Calculated properties

* MoO$_2$Br$_2$ on O-precovered Mo(321) (10.8 O/nm²), 1.11 nm² surface supercell: rev-vdW-DF2 (remark: the layer rearranges into a higher form than its reference, and a lower one may exist) net Bader charge on the adsorbate -1.91 e, work function change on adsorption 0.28 eV, highest harmonic wavenumber of the adsorbate 560 cm-1
* zinc(II) selenide (ZnSe), H–Li defect pair (H$_\text{i}$–Li$_\text{Zn}$), charge 0, atom: Se with 1 Li at 2.39 Å and 3 Zn at 2.41 to 2.43 Å, 2.4 Å from the defect: r2SCAN ΔSCF (remark: such values missed their lab check, which had only other elements) core-level Se 3d binding-energy shift (relative to the perfect crystal) -0.35 eV, initial-state part of the Se 3d shift (relative to the perfect crystal) -0.46 eV, final-state (screening) part of the Se 3d shift (relative to the perfect crystal) 0.11 eV